Calculated properties

compound	system	functional	remark	result
O vacancy close to the Si(001)/Al2O3 interface	0.2 Å into the amorphous Al2O3 from interface 1, the upper (001) face of Si against Al2O3, at a site bonded to 1 Al + 2 Si, Fermi level at the VBM of Si, against O2 molecules	HSE06 hybrid DFT	one site in one model; not checked against measurements	formation energy, charge state 0 4.40 eV
V_OH defect (one H inside an O vacancy) in a-In-Ga-Zn-O with In:Ga:Zn = 3:2:1	averaged over 3 sites coordinated by 2 In and 2 Ga, EF at the CBM, referenced to ½O2 and ½H2	HSE06 hybrid DFT	a learned potential made the glass; not checked against measurements	formation energy of the defect in the +1 charge state 3.23 eV